We ran r²SCAN+rVV10 on Nb3Te(111) on V2AlC(0001) and found that its work of separation is 4.26 J/m², its shortest distance across is 2.61 Å and its contact potential is -1.32 eV.
We ran r²SCAN+rVV10 on cubic ZnS(110) on RuAs2(010), coincidence cell 3 and found that its work of separation is 0.452 J/m², its shortest distance across is 2.27 Å and its interface dipole is -0.121 eV.